Computed values

Compound & Case & Theory & Remark & Energy of the transition state relative to the neutral passivated site alone and a hole at the valence edge of amorphous Si3N4 [eV] & Energy of the final state relative to the neutral passivated site alone and a hole at the valence edge of amorphous Si3N4 [eV] \\
\hline
a Si dangling bond (backed by three N) near the interface of SiO2 on Si3N4 & 2.0 Å into the amorphous Si3N4 from interface 1, total charge +1, reaction: Si-H → bare Si + H on a nearby anion & HSE06 & one path at one site in one model; may include a change elsewhere in the stack; not checked against measurements & 1.96 & 1.23 \\